First-principles data

According to DD-PBE0 on HSE06 geometries, a nearest-neighbor N_{O}–C_{O} pair in monoclinic zirconia (charge +2, spin 1/2, on the O site with 3 Zr at a mean 2.09 Å and the O site with 3 Zr at a mean 2.09 Å, about C1 symmetry, nucleus: Zr with 6 O at 2.04 to 2.29 Å and 1 C at 2.41 Å, 2.41 Å from the atom with the most spin) (remark: hardly checked against measurements for such a metal; much of the isotropic part may be the PAW potential's error; the isotropic part is numerically unsure by about 3 MHz; the orbital term is left out, and may be large; the isotropic part lacks core polarization) has an isotropic ⁹¹Zr HFCC of -21.5 MHz.